Calculated properties

Q: What does HSE06 give for Au2HgSiS3Te (Cm)?
A: The atomic volume is 26.5 Å³/atom.

Q: What does MACE-MPA-0 (machine-learned potential) give for Ti2Mo2N3 (C2/m)?
A: The atomic volume is 10.7 Å³/atom.

Q: What does SevenNet-0 (machine-learned potential) give for PtAuAg2 (P-6m2)?
A: The atomic volume is 17.2 Å³/atom.

Q: What does PBEsol give for V4ZnC2Sb (P-6m2)?
A: The atomic volume is 12.4 Å³/atom.

Task: estimate the HSE06 result for KRbSr2Bi2 (P4mm).
Answer: atomic volume 47.3 Å³/atom

Q: What does PET-OMAD-S (machine-learned potential) give for GaIn3As4 (P2/m) (at 3 GPa)?
A: The atomic volume is 21.2 Å³/atom.

Task: estimate the SevenNet-l3i5 (machine-learned potential) result for Hf2RuCu (Fm-3m).
Answer: atomic volume 17.2 Å³/atom

Task: estimate the r2SCAN result for BaSrPH (P63mc).
Answer: atomic volume 28.9 Å³/atom

Q: What does OFR2 give for Nb6IrNi (Pm-3)?
A: The atomic volume is 16.4 Å³/atom.

Task: estimate the HSE06 result for ordered Hg0.25Zn0.75Se (P-43m).
Answer: atomic volume 24.6 Å³/atom

Q: What does LDA give for Nb3Pd (Pm-3n)?
A: The atomic volume is 16.8 Å³/atom.

Task: estimate the PET-OMat-S (machine-learned potential) result for Mo2WRu3Ni6 (C2/m) ((001) in-plane biaxial strain of -2.4%).
Answer: atomic volume 12.3 Å³/atom

Q: What does PBEsol give for RuNiGaMg (Pmmm)?
A: The atomic volume is 13.2 Å³/atom.

Task: estimate the PBEsol result for stannite Ag2CdSnS4.
Answer: atomic volume 23.6 Å³/atom

Task: estimate the PBEsol result for ZrAgAu (I4mm).
Answer: atomic volume 18.3 Å³/atom

Q: What does PET-MAD-S 1.6 (machine-learned potential) give for Ga2AlN2P (Imm2) ((001) in-plane biaxial strain of +0.8%)?
A: The atomic volume is 13.8 Å³/atom.